Computed values

PET-OMat-S (machine-learned potential) run on IrZr₃Hf₄Si₈ (space group Pm) finished: ΔEf = -0.76 eV/atom
SCAN run on W2NbReS8, sheet (remark: doubtful: it includes the strain energy of another functional's geometry) finished: ΔEf = -0.91 eV/atom